Q: What does PET-OMAD-S (machine-learned potential) give for a zinc-for-iridium substitution (ZnIr) in CsCl-type IrAl (1/16 substitution)?
A: The substitution energy is 1.72 eV.